Relaxed structures from a DFT study of Mo substituting for Ni at the coincidence interface of NiAl(110) with O-terminated α-quartz SiO2(0001)

They can include metastable forms and reference structures, such as a clean host or a free molecule. Learned potentials proposed many of the starting structures, and made any amorphous part.

A periodic cell (Al92MoNi91O96Si40), relaxed in r2SCAN with the first 54 atoms held:
320
Lattice="8.5906 0 0 0 20.2483 0 -0.2055 -1.1179 22.9978" pbc="T T T"
Al 0.323 1.729 0.011
Al 5.979 9.548 0.025
Al 0.394 13.598 -0.001
Ni 4.376 11.595 0.145
Ni 4.623 15.631 0.084
Ni 7.573 15.771 0.084
Al 6.074 5.73 0.183
Ni 1.766 19.882 0.2
Ni 4.412 19.917 0.238
Ni 7.407 20.069 0.189
Ni 7.306 3.6 0.286
Ni 2.131 4.267 0.263
Ni 1.568 7.398 0.301
Ni 7.726 11.599 0.334
Ni 4.506 3.777 0.377
Ni 7.671 7.635 0.387
Ni 3.167 9.546 0.438
Ni 1.755 11.624 0.533
O 2.204 10.683 20.132
Si 1.721 12.199 20.113
Si 6.151 -0.818 20.418
Si 1.805 7.101 20.401
Si 5.924 9.851 20.381
Si 6.051 14.707 20.443
Si 1.688 17.089 20.406
Si 5.831 4.633 20.533
Si 1.35 2.234 20.606
O 5.475 0.411 21.19
O 1.165 8.38 21.202
O 6.087 8.532 21.294
O 2.344 15.921 21.348
O 1.01 3.581 21.419
O 5.422 11.062 21.354
O 6.557 13.489 21.383
O 5.229 15.69 21.448
O 6.41 18.176 21.432
O 2.326 6.003 21.451
Al 2.36 9.73 21.535
O 0.728 17.831 21.503
O 6.87 3.853 21.569
O 1.46 12.817 21.64
O 1.416 0.973 21.668
O 4.889 5.296 21.715
Al -0.101 4.444 22.546
Al 3.287 5 22.596
Al 5.874 12.322 22.563
Al 5.809 16.915 22.613
Al 5.644 0.659 22.918
Al 0.334 8.46 22.94
Al 3.006 16.685 22.894
Al 0.069 16.781 22.876
Al 2.833 0.674 22.972
Al 2.891 12.56 22.989
Ni 1.487 14.754 22.977
Ni 4.696 13.743 1.824
Ni 4.653 17.799 1.843
Ni 7.371 17.823 1.772
Ni 7.42 13.747 1.92
Al 3.169 15.755 1.945
Ni 1.731 17.776 1.903
Ni 7.414 1.662 1.991
Al 0.361 3.669 2.019
Al 0.323 15.747 1.975
Al 6.053 15.772 1.98
Al 0.265 19.831 2.036
Al 5.996 19.873 2.047
Ni 1.72 1.569 2.051
Ni 4.56 1.621 2.056
Ni 4.488 5.687 2.059
Ni 7.554 5.666 2.063
Al 3.191 7.749 2.06
Al 6.004 7.662 2.082
Ni 7.475 9.677 2.056
Al 6.042 11.723 2.068
Ni 1.753 13.718 2.098
Al 3.118 19.823 2.112
Al 3.114 3.61 2.242
Al 5.995 3.68 2.194
Ni 1.758 5.714 2.179
Ni 4.716 9.721 2.188
Al 0.369 7.72 2.267
Ni 1.69 9.742 2.316
Al 0.279 11.736 2.317
Al 3.267 11.708 2.251
Al 0.265 17.793 3.926
Al 3.167 17.797 3.946
Ni 1.744 15.772 3.971
Ni 4.609 15.803 3.985
Ni 7.443 15.782 4.008
Al 6.03 17.813 3.959
Ni 4.59 19.829 4.038
Ni 7.44 19.837 4.035
Al 0.269 1.621 4.05
Al 3.14 1.61 4.108
Al 6.019 1.625 4.08
Ni 7.487 3.649 4.085
Al 0.309 5.677 4.14
Al 6.028 5.667 4.099
Ni 4.604 7.679 4.081
Ni 7.435 7.674 4.11
Al 0.283 13.781 4.109
Al 3.214 13.776 4.085
Al 6.02 13.78 4.052
Ni 1.682 19.839 4.052
Ni 1.677 3.643 4.154
Ni 4.581 3.643 4.156
Al 3.155 5.678 4.157
Ni 1.789 7.711 4.174
Al 0.276 9.73 4.217
Al 3.208 9.726 4.202
Al 6.059 9.719 4.161
Ni 1.768 11.744 4.233
Ni 4.655 11.747 4.221
Ni 7.41 11.776 4.213
Ni 1.711 17.858 5.909
Ni 7.47 17.803 5.987
Ni 4.565 17.851 5.985
Al 6.024 19.858 6.049
Ni 1.668 1.638 6.106
Ni 7.465 1.636 6.104
Ni 4.594 1.655 6.118
Al 3.112 3.668 6.143
Al 6.054 3.663 6.145
Ni 4.6 5.664 6.141
Ni 7.479 5.697 6.146
Al 6.023 7.704 6.131
Ni 1.751 13.762 6.13
Al 0.343 15.801 6.057
Al 3.124 15.808 6.057
Al 6.012 15.806 6.054
Al 0.262 19.852 6.056
Al 3.13 19.876 6.054
Al 0.292 3.684 6.167
Ni 1.705 5.719 6.181
Al 0.298 7.733 6.162
Al 3.19 7.719 6.153
Ni 4.628 9.742 6.224
Ni 7.45 9.749 6.184
Ni 1.732 9.77 6.221
Al 0.281 11.774 6.236
Al 3.194 11.768 6.221
Al 6.041 11.796 6.247
Ni 4.599 13.803 6.181
Ni 7.448 13.806 6.171
Ni 7.559 15.828 8.045
Al 0.34 17.834 7.982
Al 6.038 17.825 7.955
Al 3.056 17.879 7.955
Ni 4.56 19.847 8.037
Ni 7.465 -0.381 8.098
Ni 1.652 -0.338 8.097
Al 6.039 1.606 8.086
Al 0.263 1.662 8.119
Al 3.113 1.659 8.059
Ni 4.534 3.675 8.11
Al 3.153 5.705 8.136
Al 6.066 5.697 8.103
Ni 1.785 7.749 8.129
Ni 7.423 7.744 8.134
Al 0.335 13.802 8.139
Ni 4.464 15.875 8.063
Ni 1.698 3.719 8.241
Ni 7.526 3.708 8.193
Al 0.27 5.766 8.225
Ni 4.595 7.718 8.152
Al 0.275 9.745 8.208
Al 3.18 9.745 8.19
Al 6.056 9.762 8.178
Al 3.183 13.776 8.196
Ni 1.76 11.775 8.259
Ni 4.622 11.767 8.273
Al 5.945 13.901 8.263
Ni 7.391 11.83 8.356
Ni 1.762 15.774 8.357
Ni 7.469 17.937 9.83
Ni 4.576 1.693 9.914
Ni 6.043 15.903 9.877
Ni 1.699 1.733 9.978
Ni 7.438 1.774 10.022
Al 5.974 3.676 10.041
Ni 1.766 5.709 10.021
Ni 4.654 5.757 9.961
Ni 4.656 9.699 10.027
Ni 7.492 13.839 9.966
Ni 1.678 17.918 10.023
Al 3.091 -0.226 10.143
Ni 7.387 5.657 10.148
Ni 0.317 7.681 10.059
Ni 7.428 9.647 10.102
Ni 1.721 9.75 10.056
Ni 1.711 13.664 10.087
Mo 4.513 17.828 10.062
Ni 5.935 -0.376 10.167
Al 6.062 7.715 10.228
Al 3.238 11.672 10.348
Al 0.278 11.755 10.344
Al 0.169 15.976 10.303
Al 0.087 -0.28 10.377
Al 3.131 7.725 10.425
Al 3.2 15.641 10.384
Al 3.228 3.735 10.474
Al 0.37 3.686 10.64
Al 6.025 11.782 10.58
O 4.554 12.377 11.646
O 7.612 11.303 11.719
O 3.07 14.514 11.785
Al 6.324 17.967 11.846
Al 5.645 1.149 11.959
O 0.041 15.376 11.969
Al 0.93 8.029 12.22
O 4.596 17.566 12.246
O 0.184 -0.408 12.344
O 3.635 4.156 12.255
Al 5.26 5.398 12.288
O 7.066 5.615 12.315
O 2.756 7.974 12.3
Al 1.346 18.46 12.256
O 0.642 4.208 12.353
Si 3.935 13.499 12.719
O 7.097 1.561 12.822
O 4.434 1.714 13.072
O 0.441 9.419 13.106
O 2.68 19.244 13.06
Si 8.336 5.206 13.209
O 4.956 6.832 13.18
Si 8.143 10.732 13.196
O 7.136 17.319 13.205
Si 8.192 16.13 13.296
Si 8.251 0.685 13.467
Si 4.013 3.167 13.497
O 5.121 14.299 13.511
Si 3.981 18.429 13.466
Si 3.815 7.843 13.55
O 0.623 6.621 13.709
O 0.997 17.135 13.651
O 0.426 11.954 13.821
O 2.997 12.672 13.782
O 5.248 19.384 13.844
O 5.306 4.162 13.932
O 0.838 1.655 13.975
O 4.436 9.278 13.976
O 6.816 10.425 14.043
O 7.616 15.043 14.36
O 7.784 4.621 14.63
O 7.652 -0.175 14.726
O 2.959 3.084 14.71
Si 1.766 12.141 14.72
O 3.481 17.447 14.68
O 2.969 7.236 14.788
Si 6.112 14.55 14.792
Si 5.712 9.645 14.903
Si 1.915 17.258 15.059
Si 6.159 -0.607 15.173
Si 1.768 2.098 15.205
Si 6.302 4.396 15.232
Si 1.446 6.946 15.178
O 2.028 10.72 15.467
O 6.291 8.288 15.58
O 6.209 13.134 15.552
O 1.625 15.849 15.717
O 5.527 15.674 15.804
O 2.29 0.741 15.892
O 0.906 8.294 15.881
O 1.5 13.233 15.88
O 1.369 18.483 15.937
O 5.433 0.576 15.982
O 5.8 5.695 16.031
O 6.164 18.287 16.013
O 6.22 3.091 16.143
O 1.419 5.651 16.122
O 5.272 10.671 16.06
O 0.987 2.986 16.312
Si 1.528 9.645 16.579
Si 6.046 7.152 16.7
Si 5.707 12.092 16.68
Si 1.553 14.597 16.721
Si 1.778 -0.465 16.826
Si 5.784 16.931 16.793
Si 5.688 1.812 16.973
Si 1.248 4.367 17.103
O 4.379 12.618 17.417
O 2.812 9.245 17.464
O 0.351 10.26 17.501
O 7.382 7.043 17.614
O 4.76 7.5 17.601
O 0.204 14.706 17.603
O 2.886 14.718 17.622
O 3.031 -0.846 17.748
O 0.485 -0.006 17.67
O 4.282 2.184 17.675
O 6.912 11.929 17.722
O 7.083 16.687 17.718
O 4.423 17.148 17.656
O 6.814 1.395 18.03
O 2.589 4.211 18.029
O -0.103 4.631 17.963
Si 3.866 8.542 18.454
Si 8.049 11.136 18.529
Si 3.846 13.725 18.451
Si 8.166 15.854 18.558
Si 3.892 18.354 18.611
Si 8.085 0.704 18.729
Si 7.955 5.983 18.687
Si 3.611 3.168 18.76
O 0.83 16.727 19.084
O 4.821 9.607 19.198
O 0.369 12.28 19.241
O 5.122 14.412 19.151
O 5.225 19.048 19.156
O 0.656 6.579 19.419
O 0.242 1.913 19.493
O 4.858 3.895 19.501
O 3.064 7.687 19.576
O 7.339 10.206 19.645
O 2.928 13.11 19.602
O 6.753 5.653 19.709
O 7.598 -0.404 19.789
O 2.788 2.339 19.87
O 7.437 15.312 19.878
O 2.966 17.912 19.852

A periodic cell (Al92MoNi91O96Si40), relaxed in r2SCAN with the first 54 atoms held:
320
Lattice="8.5906 0 0 0 20.2483 0 -0.2055 -1.1179 22.9978" pbc="T T T"
Al 0.323 1.729 0.011
Al 5.979 9.548 0.025
Al 0.394 13.598 -0.001
Ni 4.376 11.595 0.145
Ni 4.623 15.631 0.084
Ni 7.573 15.771 0.084
Al 6.074 5.73 0.183
Ni 1.766 19.882 0.2
Ni 4.412 19.917 0.238
Ni 7.407 20.069 0.189
Ni 7.306 3.6 0.286
Ni 2.131 4.267 0.263
Ni 1.568 7.398 0.301
Ni 7.726 11.599 0.334
Ni 4.506 3.777 0.377
Ni 7.671 7.635 0.387
Ni 3.167 9.546 0.438
Ni 1.755 11.624 0.533
O 2.204 10.683 20.132
Si 1.721 12.199 20.113
Si 6.151 -0.818 20.418
Si 1.805 7.101 20.401
Si 5.924 9.851 20.381
Si 6.051 14.707 20.443
Si 1.688 17.089 20.406
Si 5.831 4.633 20.533
Si 1.35 2.234 20.606
O 5.475 0.411 21.19
O 1.165 8.38 21.202
O 6.087 8.532 21.294
O 2.344 15.921 21.348
O 1.01 3.581 21.419
O 5.422 11.062 21.354
O 6.557 13.489 21.383
O 5.229 15.69 21.448
O 6.41 18.176 21.432
O 2.326 6.003 21.451
Al 2.36 9.73 21.535
O 0.728 17.831 21.503
O 6.87 3.853 21.569
O 1.46 12.817 21.64
O 1.416 0.973 21.668
O 4.889 5.296 21.715
Al -0.101 4.444 22.546
Al 3.287 5 22.596
Al 5.874 12.322 22.563
Al 5.809 16.915 22.613
Al 5.644 0.659 22.918
Al 0.334 8.46 22.94
Al 3.006 16.685 22.894
Al 0.069 16.781 22.876
Al 2.833 0.674 22.972
Al 2.891 12.56 22.989
Ni 1.487 14.754 22.977
Ni 4.699 13.731 1.824
Ni 4.663 17.787 1.837
Ni 7.375 17.809 1.772
Ni 7.426 13.73 1.913
Al 3.174 15.743 1.941
Ni 1.733 17.767 1.905
Ni 7.423 1.648 2.009
Al 0.364 3.654 2.029
Al 0.326 15.732 1.969
Al 6.06 15.756 1.977
Al 0.267 19.817 2.045
Ni 1.722 1.554 2.058
Ni 4.565 1.604 2.066
Ni 7.552 5.649 2.069
Ni 4.499 5.67 2.07
Al 6.01 7.646 2.088
Al 3.199 7.732 2.054
Ni 7.481 9.663 2.053
Al 6.045 11.707 2.066
Ni 1.757 13.704 2.098
Al 3.124 19.807 2.121
Al 6.004 19.858 2.059
Al 3.116 3.59 2.248
Al 5.999 3.657 2.2
Ni 1.766 5.699 2.186
Ni 4.722 9.704 2.191
Al 0.369 7.694 2.268
Ni 1.69 9.716 2.309
Al 0.285 11.713 2.317
Al 3.269 11.684 2.25
Al 0.266 17.766 3.926
Al 3.185 17.764 3.938
Al 6.034 13.741 4.043
Ni 1.748 15.743 3.955
Ni 7.458 15.746 4.003
Ni 4.624 15.764 3.978
Al 6.044 17.782 3.965
Al 0.287 1.586 4.082
Al 3.142 1.573 4.128
Al 6.023 1.589 4.101
Ni 7.494 3.61 4.098
Al 0.314 5.635 4.147
Al 6.035 5.628 4.115
Ni 4.61 7.646 4.083
Ni 7.442 7.635 4.112
Al 0.297 13.744 4.11
Al 3.22 13.738 4.076
Ni 1.686 19.799 4.068
Ni 4.603 19.792 4.056
Ni 7.455 19.811 4.066
Ni 1.685 3.609 4.168
Ni 4.587 3.61 4.165
Al 3.163 5.638 4.166
Ni 1.798 7.675 4.168
Al 0.287 9.691 4.215
Al 3.213 9.688 4.198
Al 6.07 9.678 4.16
Ni 1.775 11.709 4.24
Ni 4.665 11.704 4.219
Ni 7.423 11.735 4.213
Ni 1.727 17.785 5.885
Al 0.355 15.745 6.044
Al 3.14 15.742 6.026
Al 6.041 15.751 6.045
Ni 4.574 17.774 5.987
Ni 7.489 17.776 6.012
Ni 4.59 1.604 6.141
Ni 7.47 1.563 6.125
Al 6.037 7.633 6.133
Ni 4.616 13.732 6.146
Al 0.3 19.803 6.109
Al 3.148 19.81 6.07
Al 6.022 19.8 6.077
Ni 1.697 1.57 6.168
Al 0.307 3.603 6.196
Al 3.118 3.603 6.169
Al 6.055 3.595 6.166
Ni 4.6 5.604 6.158
Ni 7.492 5.607 6.165
Ni 1.716 5.653 6.181
Al 0.309 7.662 6.158
Al 3.195 7.656 6.155
Ni 1.746 9.702 6.215
Ni 4.639 9.669 6.217
Ni 7.464 9.679 6.176
Al 0.297 11.711 6.241
Al 3.209 11.703 6.218
Al 6.056 11.726 6.241
Ni 1.769 13.708 6.151
Ni 7.468 13.742 6.168
Al 3.096 17.769 7.94
Ni 4.497 15.761 8.013
Ni 7.594 15.756 8.027
Al 0.363 17.775 7.971
Al 6.024 17.754 7.971
Al 5.992 1.549 8.114
Al 3.143 1.573 8.133
Al 3.148 5.64 8.149
Al 6.085 5.613 8.117
Ni 4.611 7.645 8.149
Ni 1.783 7.678 8.131
Ni 7.45 7.657 8.127
Ni 4.552 19.763 8.069
Ni 7.452 19.81 8.135
Al 0.306 1.562 8.188
Ni 4.516 3.611 8.155
Ni 7.532 3.585 8.219
Al 0.284 5.668 8.236
Al 0.288 9.682 8.196
Al 3.194 9.666 8.193
Al 6.077 9.68 8.17
Al 0.364 13.715 8.155
Al 3.221 13.702 8.196
Al 5.97 13.811 8.232
Ni 1.763 19.806 8.185
Ni 1.715 3.621 8.302
Ni 1.798 11.708 8.263
Ni 4.637 11.685 8.263
Ni 1.787 15.688 8.283
Ni 7.399 11.756 8.353
Ni 6.075 15.817 9.839
Ni 4.53 17.706 9.768
Ni 7.461 17.826 9.796
Ni 7.497 13.793 9.945
Ni 4.53 1.564 10.039
Ni 1.77 5.635 10.04
Ni 4.665 5.705 9.965
Ni 4.685 9.628 10.022
Ni 1.729 17.759 9.954
Ni 1.795 1.575 10.09
Al 5.963 3.616 10.071
Ni 0.326 7.615 10.072
Ni 7.457 9.586 10.093
Ni 1.714 9.691 10.05
Ni 1.796 13.629 10.104
Ni 7.414 5.569 10.169
Al 6.096 7.645 10.222
Ni 5.904 19.694 10.2
Al 0.298 -0.494 10.309
Mo 7.378 1.552 10.308
Al 3.261 11.596 10.349
Al 0.305 11.732 10.327
Al 0.24 15.847 10.305
Al 3.304 15.761 10.342
Al 3.141 7.665 10.421
Al 3.299 19.729 10.405
Al 3.246 3.653 10.482
Al 6.047 11.706 10.575
Al 0.453 3.613 10.764
O 4.577 12.327 11.628
O 7.634 11.322 11.715
O 3.165 14.517 11.66
Al 6.025 17.432 11.662
O 0.207 15.304 12.007
Al 5.485 0.743 12.188
O 3.696 4.106 12.243
Al 0.947 8.063 12.215
Al 1.436 18.286 12.19
Al 5.291 5.399 12.284
O 7.096 5.603 12.328
O 2.773 7.958 12.296
O 0.392 -0.547 12.413
O 0.724 4.259 12.438
O 7.164 1.304 12.537
O 2.967 19.158 12.548
Si 3.963 13.494 12.653
O 4.667 17.123 12.742
O 7.271 17.344 12.887
O 0.497 9.467 13.101
O 4.524 1.717 13.238
Si 8.363 5.244 13.245
O 4.978 6.832 13.182
Si 8.164 10.756 13.193
Si 8.239 16.141 13.234
Si 8.34 0.586 13.378
Si 4.046 3.18 13.531
Si 3.833 7.843 13.546
O 5.156 14.258 13.467
Si 4.064 18.39 13.454
O 0.618 6.673 13.733
O 2.979 12.714 13.714
O 1.044 17.164 13.679
O 5.272 19.521 13.71
O 0.414 11.993 13.834
O 0.79 1.692 13.92
O 5.309 4.2 13.967
O 4.447 9.283 13.969
O 6.837 10.411 14.024
O 7.588 15.153 14.348
O 7.644 -0.121 14.679
O 2.925 3.106 14.686
O 7.79 4.656 14.66
Si 1.774 12.197 14.695
O 2.988 7.244 14.79
Si 6.104 14.578 14.76
O 3.328 17.922 14.824
Si 5.723 9.657 14.893
Si 6.164 -0.578 15.112
Si 1.839 17.385 15.141
Si 1.728 2.119 15.163
Si 1.461 6.984 15.186
Si 6.312 4.419 15.26
O 2.044 10.79 15.472
O 6.248 13.18 15.55
O 6.29 8.302 15.588
O 2.223 0.728 15.819
O 1.532 13.321 15.831
O 5.46 15.685 15.762
O 1.732 15.937 15.755
O 6.13 18.252 15.835
O 0.933 8.343 15.877
O 5.445 0.551 15.997
O 5.293 10.709 16.03
O 1.15 18.52 16.04
O 6.226 3.079 16.125
O 1.422 5.686 16.128
O 5.807 5.701 16.081
O 0.973 3.006 16.289
Si 1.544 9.698 16.573
Si 6.047 7.175 16.717
Si 5.722 12.128 16.66
Si 1.577 14.655 16.718
Si 5.762 16.951 16.73
Si 1.714 -0.418 16.839
Si 5.671 1.817 16.968
Si 1.239 4.386 17.087
O 4.383 12.654 17.381
O 2.825 9.292 17.461
O 0.356 10.297 17.491
O 4.252 2.205 17.636
O 7.383 7.078 17.633
O 4.752 7.521 17.602
O 0.198 14.767 17.553
O 4.418 17.21 17.601
O 2.986 -0.823 17.73
O 0.47 0.122 17.691
O 6.908 11.954 17.723
O 2.878 14.739 17.663
O 7.067 16.728 17.66
O -0.118 4.648 17.938
O 2.574 4.223 18.022
O 6.759 1.425 18.069
Si 3.857 8.563 18.454
Si 8.044 11.155 18.527
Si 3.847 13.726 18.453
Si 8.144 15.893 18.526
Si 3.875 18.386 18.588
Si 3.599 3.177 18.747
Si 7.951 5.993 18.686
Si 8.045 0.757 18.761
O 0.806 16.752 19.086
O 4.816 9.617 19.204
O 0.368 12.296 19.243
O 5.119 14.408 19.155
O 5.208 19.068 19.154
O 0.653 6.566 19.429
O 0.184 1.958 19.543
O 4.846 3.888 19.505
O 3.049 7.697 19.562
O 7.335 10.214 19.635
O 2.941 13.088 19.598
O 6.743 5.65 19.697
O 7.592 -0.402 19.78
O 2.768 2.324 19.833
O 7.413 15.328 19.836
O 2.961 17.905 19.824

A periodic cell (Al92MoNi91O96Si40), relaxed in r2SCAN with the first 54 atoms held:
320
Lattice="8.5906 0 0 0 20.2483 0 -0.2055 -1.1179 22.9978" pbc="T T T"
Al 0.323 1.729 0.011
Al 5.979 9.548 0.025
Al 0.394 13.598 -0.001
Ni 4.376 11.595 0.145
Ni 4.623 15.631 0.084
Ni 7.573 15.771 0.084
Al 6.074 5.73 0.183
Ni 1.766 19.882 0.2
Ni 4.412 19.917 0.238
Ni 7.407 20.069 0.189
Ni 7.306 3.6 0.286
Ni 2.131 4.267 0.263
Ni 1.568 7.398 0.301
Ni 7.726 11.599 0.334
Ni 4.506 3.777 0.377
Ni 7.671 7.635 0.387
Ni 3.167 9.546 0.438
Ni 1.755 11.624 0.533
O 2.204 10.683 20.132
Si 1.721 12.199 20.113
Si 6.151 -0.818 20.418
Si 1.805 7.101 20.401
Si 5.924 9.851 20.381
Si 6.051 14.707 20.443
Si 1.688 17.089 20.406
Si 5.831 4.633 20.533
Si 1.35 2.234 20.606
O 5.475 0.411 21.19
O 1.165 8.38 21.202
O 6.087 8.532 21.294
O 2.344 15.921 21.348
O 1.01 3.581 21.419
O 5.422 11.062 21.354
O 6.557 13.489 21.383
O 5.229 15.69 21.448
O 6.41 18.176 21.432
O 2.326 6.003 21.451
Al 2.36 9.73 21.535
O 0.728 17.831 21.503
O 6.87 3.853 21.569
O 1.46 12.817 21.64
O 1.416 0.973 21.668
O 4.889 5.296 21.715
Al -0.101 4.444 22.546
Al 3.287 5 22.596
Al 5.874 12.322 22.563
Al 5.809 16.915 22.613
Al 5.644 0.659 22.918
Al 0.334 8.46 22.94
Al 3.006 16.685 22.894
Al 0.069 16.781 22.876
Al 2.833 0.674 22.972
Al 2.891 12.56 22.989
Ni 1.487 14.754 22.977
Ni 4.697 13.736 1.823
Ni 4.662 17.793 1.834
Ni 7.37 17.827 1.758
Ni 7.42 13.739 1.905
Al 3.174 15.751 1.937
Ni 1.733 17.768 1.905
Ni 7.422 1.652 2.006
Al 0.363 3.656 2.034
Ni 7.48 9.666 2.049
Al 0.318 15.741 1.973
Al 6.062 15.768 1.981
Al 0.268 19.825 2.043
Ni 1.719 1.561 2.065
Ni 4.567 1.612 2.075
Ni 7.56 5.648 2.058
Ni 4.496 5.677 2.068
Al 6.013 7.65 2.09
Al 3.197 7.736 2.053
Al 6.043 11.713 2.06
Ni 1.751 13.713 2.088
Al 3.124 19.818 2.122
Al 6 19.868 2.059
Al 6.001 3.665 2.203
Ni 1.763 5.704 2.183
Ni 4.724 9.711 2.18
Al 3.265 11.689 2.244
Al 3.116 3.596 2.251
Al 0.364 7.697 2.269
Ni 1.678 9.723 2.302
Al 0.281 11.724 2.311
Ni 1.753 15.757 3.948
Al 0.258 17.772 3.914
Al 3.188 17.782 3.937
Al 3.224 13.755 4.045
Al 6.027 13.754 4.036
Ni 7.444 15.742 4.033
Ni 4.62 15.783 3.979
Al 6.04 17.794 3.96
Al 0.278 1.599 4.092
Al 3.14 1.587 4.136
Al 6.034 1.603 4.11
Ni 7.492 3.625 4.112
Al 0.309 5.65 4.145
Al 6.039 5.643 4.109
Ni 4.603 7.655 4.08
Ni 7.442 7.674 4.13
Al 0.283 13.758 4.096
Ni 1.681 19.815 4.07
Ni 4.602 19.814 4.063
Ni 7.455 19.82 4.055
Ni 1.679 3.616 4.178
Ni 4.592 3.618 4.17
Al 3.161 5.643 4.165
Ni 1.796 7.682 4.162
Al 0.282 9.706 4.211
Al 3.204 9.697 4.173
Al 6.063 9.692 4.151
Ni 1.765 11.722 4.236
Ni 4.657 11.715 4.208
Ni 7.415 11.748 4.194
Ni 1.712 17.815 5.87
Al 0.354 15.768 6.033
Al 3.137 15.791 6.019
Ni 4.578 17.82 5.999
Ni 7.484 17.775 5.988
Ni 4.606 1.618 6.144
Al 6.026 7.642 6.129
Ni 1.792 13.756 6.071
Ni 4.591 13.78 6.124
Al 6.022 15.781 6.056
Al 0.288 19.822 6.105
Al 3.133 19.838 6.074
Al 6.035 19.821 6.078
Ni 1.678 1.594 6.182
Ni 7.477 1.589 6.179
Al 0.297 3.627 6.214
Al 3.121 3.614 6.167
Al 6.067 3.606 6.178
Ni 4.61 5.604 6.153
Ni 7.489 5.646 6.154
Ni 1.704 5.658 6.181
Al 3.188 7.648 6.151
Al 0.308 7.674 6.158
Ni 1.761 9.698 6.189
Ni 4.603 9.661 6.173
Ni 7.458 9.712 6.18
Al 0.307 11.742 6.232
Al 3.189 11.724 6.209
Al 6.016 11.751 6.211
Ni 7.44 13.776 6.166
Al 3.078 17.828 7.939
Ni 4.454 15.817 8.026
Ni 7.608 15.791 8.036
Al 0.365 17.795 7.95
Al 6.022 17.772 7.982
Al 3.149 1.585 8.108
Ni 4.539 3.598 8.144
Al 3.155 5.631 8.136
Al 6.072 5.613 8.116
Ni 7.436 7.633 8.124
Ni 1.788 7.682 8.14
Al 6.023 9.626 8.132
Al 0.424 13.797 8.096
Ni 4.55 19.8 8.051
Ni 7.469 19.798 8.128
Ni 1.716 -0.394 8.215
Al 6.044 1.534 8.16
Al 0.277 1.587 8.24
Al 0.289 5.679 8.245
Ni 4.591 7.642 8.153
Al 0.309 9.657 8.179
Al 3.187 9.674 8.187
Ni 4.561 11.713 8.245
Al 3.192 13.743 8.175
Ni 1.721 3.623 8.3
Ni 7.545 3.614 8.275
Ni 1.806 11.723 8.29
Al 5.9 13.915 8.271
Ni 1.795 15.743 8.287
Mo 7.373 11.806 8.432
Ni 6.071 15.88 9.826
Ni 4.513 17.759 9.772
Ni 7.49 17.852 9.788
Ni 4.564 1.584 9.998
Ni 1.805 5.632 10.033
Ni 4.648 5.685 9.97
Ni 4.695 9.65 10.026
Ni 7.581 13.826 9.967
Ni 1.707 17.836 9.953
Ni 1.824 1.593 10.056
Al 5.965 3.601 10.079
Ni 0.331 7.612 10.073
Ni 7.457 9.535 10.059
Ni 1.714 9.693 10.064
Ni 1.775 13.633 10.09
Ni 7.38 1.649 10.158
Ni 7.381 5.593 10.152
Al 6.059 7.644 10.237
Ni 5.919 19.726 10.167
Al 0.139 -0.379 10.345
Al 0.277 15.92 10.287
Al 3.294 -0.479 10.409
Al 3.142 7.677 10.426
Al 3.266 11.622 10.368
Al 3.301 15.783 10.361
Al 3.247 3.649 10.504
Al 0.331 11.678 10.516
Al 0.389 3.595 10.614
Al 6.101 11.633 10.787
O 4.574 12.34 11.668
O 3.161 14.541 11.69
Al 6.027 17.543 11.653
O 7.641 11.436 11.919
O 0.141 15.317 11.964
Al 5.535 0.875 12.09
Al 0.938 8.134 12.204
Al 1.376 18.365 12.179
O 0.315 -0.436 12.315
O 3.634 4.13 12.269
O 0.645 4.217 12.306
Al 5.26 5.394 12.292
O 7.067 5.613 12.3
O 2.764 7.985 12.297
O 7.119 1.439 12.615
O 2.9 19.206 12.586
Si 3.952 13.516 12.685
O 4.62 17.18 12.655
O 7.238 17.368 12.9
O 4.472 1.716 13.173
Si 8.351 5.218 13.181
O 4.965 6.843 13.17
O 0.492 9.482 13.177
Si 8.209 16.159 13.213
Si 8.171 10.775 13.336
Si 8.283 0.657 13.375
Si 4.029 18.417 13.44
Si 4.019 3.172 13.527
Si 3.822 7.849 13.548
O 5.15 14.281 13.484
O 0.62 6.63 13.703
O 1.01 17.189 13.655
O 5.244 19.504 13.733
O 2.982 12.727 13.756
O 0.798 1.695 13.923
O 5.3 4.186 13.947
O 4.437 9.284 13.989
O 0.426 11.993 13.991
O 6.841 10.405 14.141
O 7.586 15.158 14.334
O 7.797 4.606 14.597
O 7.65 -0.15 14.651
O 2.932 3.087 14.713
O 2.977 7.226 14.78
Si 1.824 12.184 14.781
Si 6.111 14.58 14.77
O 3.32 17.879 14.802
Si 5.687 9.653 14.95
Si 6.162 -0.591 15.097
Si 1.828 17.362 15.117
Si 1.729 2.099 15.176
Si 6.326 4.393 15.227
Si 1.447 6.955 15.164
O 2.104 10.757 15.514
O 6.253 13.17 15.542
O 6.247 8.295 15.631
O 1.72 15.898 15.702
O 2.217 0.699 15.816
O 5.476 15.678 15.784
O 6.152 18.249 15.846
O 0.927 8.317 15.867
O 1.607 13.287 15.937
O 5.461 0.543 15.994
O 1.156 18.483 16.047
O 6.238 3.064 16.107
O 1.407 5.66 16.112
O 5.837 5.679 16.053
O 5.234 10.715 16.07
O 0.974 2.98 16.306
Si 1.551 9.659 16.584
Si 6.042 7.138 16.732
Si 5.711 12.136 16.667
Si 1.59 14.67 16.74
Si 5.766 16.958 16.739
Si 1.704 -0.443 16.838
Si 5.679 1.81 16.961
Si 1.242 4.37 17.087
O 4.38 12.705 17.371
O 2.819 9.223 17.474
O 0.362 10.277 17.491
O 4.261 2.204 17.631
O 7.388 7.056 17.631
O 4.753 7.454 17.638
O 0.196 14.784 17.55
O 4.416 17.219 17.598
O 2.973 -0.825 17.743
O 0.455 0.103 17.679
O 6.906 11.94 17.717
O 2.875 14.805 17.703
O 7.058 16.738 17.686
O -0.109 4.633 17.95
O 2.582 4.221 18.016
O 6.761 1.431 18.074
Si 3.871 8.528 18.467
Si 8.047 11.145 18.522
Si 3.839 13.758 18.457
Si 8.142 15.9 18.535
Si 3.873 18.387 18.591
Si 3.604 3.174 18.743
Si 7.96 5.981 18.688
Si 8.045 0.751 18.756
O 0.804 16.759 19.088
O 4.828 9.602 19.193
O 0.369 12.289 19.238
O 5.119 14.421 19.159
O 5.205 19.071 19.155
O 0.664 6.57 19.417
O 0.194 1.949 19.535
O 4.85 3.89 19.502
O 3.07 7.692 19.598
O 7.336 10.213 19.637
O 2.936 13.092 19.589
O 6.755 5.647 19.706
O 7.592 -0.402 19.782
O 2.77 2.328 19.835
O 7.42 15.321 19.845
O 2.965 17.901 19.831
